Crystal, Symmetry, Case, Functional, Remark, Result
cubic SiC, "F4̄3m, no. 216", "F substituting for C at the C core of a 90° Shockley partial, Burgers vector 1/6⟨112⟩, line along ⟨110⟩, glide plane (111), core structure: glide set, with the double-period reconstruction, one defect per 12.3 Å of line", HSE06 on r²SCAN geometries, the same calculation in r2SCAN missed its lab check in Si, "binding energy to the dislocation (positive = attractive) for a mid-gap Fermi level, charge state +1 at the core and +2 in the bulk 3.37 eV; binding energy to the dislocation in charge state +1 (positive = attractive) 3.49 eV"
cubic gallium arsenide (GaAs), "F4̄3m, no. 216", "C_Ga at the As core of the perfect 60° dislocation, Burgers vector 1/2⟨110⟩, line along ⟨110⟩, glide plane (111), core structure: glide set, with a 5/7 ring and a single period, one defect per 16.0 Å of line", r²SCAN, "this method missed its lab check in Si; includes the potential of a charged line, which depends on the cell", "segregation energy to the dislocation with E_F at VBM + 0.16 eV, sign chosen so that positive means attraction 1.33 eV; segregation energy to the dislocation with E_F at VBM + 0.72 eV, sign chosen so that positive means attraction 1.33 eV"